Computed values

[GGA-PBEsol] Ga₃CoZr₂ (P6₃/mmc), (101̄0) face, 4.5 Å thin film: E_surf = 1.76 J/m²
[HSE] Nb2Co2In (P4/mbm), (101) surface, 4.2 Å film (remark: doubtful: it includes the strain energy of another functional's geometry): E_surf = 2.18 J/m²
[r2SCAN+SOC] Rh₂CaSi₂ (I4/mmm), (100) face, 8.1 Å thin film (remark: doubtful: it includes the strain energy of another functional's geometry): E_surf = 1.78 J/m²
[DFT-LDA] PdNb₂ (I4/mcm), (100) face, 9.5 Å thin film (remark: doubtful: it includes the strain energy of another functional's geometry): E_surf = 2.19 J/m²
[r2SCAN+rVV10] Ni₂CoVSi₅ (Imm2), (100) face, 5.7 Å thin film: E_surf = 2.12 J/m²
[HSE] Hf₂Si (P6̄2m), (101̄0) face, 12.5 Å thin film (remark: doubtful: it includes the strain energy of another functional's geometry): E_surf = 2.31 J/m²
[HSE] SnCuPd₄ (C2/m), (010) face, 12.9 Å thin film (remark: doubtful: it includes the strain energy of another functional's geometry): E_surf = 1.33 J/m²
[GGA-PBEsol] Al₂IrLa (R3m), (112̄0) face, 4.4 Å thin film: E_surf = 1.38 J/m²
[r2SCAN+D3(BJ)-ATM+SOC] GaLa₆Sb₂ (P6̄2m), (101̄0) face, 7.4 Å thin film (remark: doubtful: it includes the strain energy of another functional's geometry): E_surf = 0.99 J/m²
[GGA-PBEsol] LaBrI₂ (P2₁/m), (001) face, 22.5 Å thin film: E_surf = 0.08 J/m²
[PBEsol+D3(BJ)] ZnBaO₂ (Pnma), (100) face, 9.0 Å thin film (remark: doubtful: it includes the strain energy of another functional's geometry): E_surf = 1.54 J/m²
[AM05] Mo₂Ta₂C₃ (C2/m), (010) face, 7.7 Å thin film (remark: doubtful: it includes the strain energy of another functional's geometry): E_surf = 3.56 J/m²